Simulation summary

When BaGa2S2Te2 (space group Cccm) is calculated with r2SCAN+rVV10, the mean phonon frequency (Ba) is 75 cm-1, the mean phonon frequency (Ga) is 170 cm-1, the mean phonon frequency (Te) is 106 cm-1 and the mean phonon frequency (S) is 225 cm-1.

We ran HSE06 + SOC on electrons in AsLiO4Rb2 (space group Cmc21) and found that its Seebeck coefficient at 900 K (doping 1e+18 per cm³) is -534 μV/K, its Seebeck coefficient at 900 K (doping 1e+19 per cm³) is -338 μV/K and its Seebeck coefficient at 900 K (doping 1e+20 per cm³) is -156 μV/K.

When Ag2HgS4Si (space group Pmn21) is calculated with DFT (r2SCAN) (remark: signs depend on the cell's orientation), the Pockels coefficient (r33) is -7.29 pm/V, the Pockels coefficient (r13) is 4.85 pm/V, the Pockels coefficient (r51) is 3.51 pm/V, the Pockels coefficient (r23) is 3.18 pm/V and the Pockels coefficient (r42) is 2.65 pm/V.

When AgMgO4V (space group I-4) is calculated with DFT (r2SCAN), the elastic constant (C11) is 78.3 GPa, the elastic constant (C12) is 45.4 GPa, the elastic constant (C13) is 56.0 GPa, the elastic constant (C33) is 80.1 GPa, the elastic constant (C44) is 17.2 GPa and the elastic constant (C66) is 17.4 GPa.

When BeS2Zn (space group Cm) is calculated with DFT (r2SCAN), the isochoric specific heat at 298 K is 0.591 J/(g K).

When TiAl3-type Ni3Ta (at 600 K) is calculated with DFT (r2SCAN), the frequency below which heat is carried (50%) is 102 cm-1 and the frequency below which heat is carried (90%) is 196 cm-1.

When BiNiTeO6 (space group P-31c) is calculated with r2SCAN+U, the net magnetic moment is 0.11 μB per atom.

When B6BrCs3H12S4 (space group P63mc) is calculated with DFT (r2SCAN) (remark: without LO-TO splitting), the highest zone-center phonon frequency is 2529 cm⁻¹.